SrLaZn2Si2 [P-3m1] by DFT (PBEsol) -> mean atomic volume 22 Å³ per atom